Computed values

Q: What does HSE06 give for ZrO₂:(Sr,W) in the polar Pca2₁ phase, on 6.25% and 6.25% of cation sites respectively (fully relaxed, single Zr₂₈Sr₂W₂O₆₄ SQS) (remark: not checked against measurements)?
A: The unit-cell dimension a is 5.319 angstrom, the cell parameter b is 5.090 angstrom and the c lattice parameter is 5.119 angstrom.

Task: estimate the LDA result for layered h-AlN (constrained flat) with 25% Y on the cation sublattice and the dopants restricted to every other c-plane (no external stress, supercell composition Al₃₆Y₁₂N₄₈) (remark: not checked against measurements).
Answer: unit-cell dimension a 3.540 angstrom and c lattice parameter 4.227 angstrom